GGA-PBE predicts that NbKO3 (Pm-3m) ((001) biaxial strain, ε = +2%) has a density of 4.436 g/cm³, a mean distance to the nearest neighbour of 2.193 Å, a shortest distance from O to its first shell of neighbours of 1.998 Å, a longest distance from O to its first shell of neighbours of 2.053 Å and a strain normal to the (001) plane of -0.734 %. In the lab, unstrained NbKO3 (cubic perovskite, Pm-3m) shows a density of 4.634 g/cm³ (calculated from crystal structure).